Computed values

Cd₂CuGaTe₄ [I4̄2m, #121], temperature: 300, carriers: holes, doping: 19 by phonons at Γ and the response to a field (r²SCAN+rVV10) -> static relative permittivity supplied to AMSET 12.1, effective PO phonon energy ħω_PO 20 meV